Computed values

CH3OH(ads) → CH3O(ads) + H(ads) on acetylacetonate-covered Ir(211) (1.6 ligands/nm²), 1.82 nm² cell, acac: acetylacetonate / harmonic transition-state theory on r2SCAN+rVV10//rev-vdW-DF2 (remark: the same calculation in rev-vdW-DF2 missed its lab check on clean surfaces' barriers; the layer has a lower arrangement that the search missed; the barrier may be too high, as the path starts above the reactants' lowest state; the search may have missed a lower arrangement of the layer; any barrier to entering the layer is left out) / log10 of the reactive sticking probability at 300 °C, assuming no blocking by the layer -0.3
MoO2I2* → MoO2I* + I* on Mo(321) precovered with 5.4 Si/nm², 1.11 nm² cell / harmonic transition-state theory on r2SCAN+rVV10//rev-vdW-DF2 (remark: the same calculation in rev-vdW-DF2 missed its lab check on clean surfaces' barriers; may be too fast, as any rise to the separated fragments isn't counted) / log10 of the fraction of gas-phase collisions with the surface that lead to reaction at 300 °C 0.0
dissociation of adsorbed Ru(acac)2(CO)2 into Ru(acac)(CO)2* and acac* on ruthenium(10-15) bearing a CO precoverage of 5.9 nm⁻², 1.69 nm² cell, acac: acetylacetonate / harmonic transition-state theory on r2SCAN+rVV10//rev-vdW-DF2 (remark: the same calculation in rev-vdW-DF2 missed its lab check on clean surfaces' barriers; any barrier to entering the layer is left out; DFT didn't follow the whole path; may be too fast, as any rise to the separated fragments isn't counted) / log10 of the reactive sticking probability at 300 °C, assuming no blocking by the layer 0.0
the reaction HCOOH* → CHOH* + O* on Rh(111) precovered with 1.3 (Cp) per nm², 1.57 nm² cell / harmonic transition-state theory on RPBE//rev-vdW-DF2 (remark: any barrier to entering the layer is left out) / log10 of the reactive sticking probability at 300 °C, assuming no blocking by the layer -15.1
elementary step SiCl4* → SiCl3* + Cl* on the Si termination of tetragonal MoSi2(112) at 6.5 nm⁻² Br precoverage, 1.24 nm² cell / harmonic transition-state theory on optB88-vdW//rev-vdW-DF2 (remark: the same calculation in rev-vdW-DF2 missed its lab check on clean surfaces' barriers; the layer has a lower arrangement that the search missed; the surface itself rearranges; the layer rearranges into a higher form than its reference, and a lower one may exist; may be too fast, as any rise to the separated fragments isn't counted) / log10 of the reactive sticking probability at 300 °C, assuming no blocking by the layer -15.7
Si2H6* ⟶ SiH3SiH2* + H* on a 4.0 nm⁻² Cp-precovered, Si-terminated CoSi2(111) surface, 1.49 nm² cell / harmonic transition-state theory on RPBE//rev-vdW-DF2 (remark: the layer has a lower arrangement that the search missed) / log10 of the reactive sticking probability at 300 °C, assuming no blocking by the layer -21.6
RhCl(CO)2* → RhCl(CO)* + CO* over RhAl(110) terminated by Al and Rh, Cl precoverage 5.9 nm⁻², 1.01 nm² cell / harmonic transition-state theory on optB88-vdW//rev-vdW-DF2 (remark: the same calculation in rev-vdW-DF2 missed its lab check on clean surfaces' barriers; may be too fast, as any rise to the separated fragments isn't counted) / log10 of the reactive sticking probability at 300 °C, assuming no blocking by the layer 0.0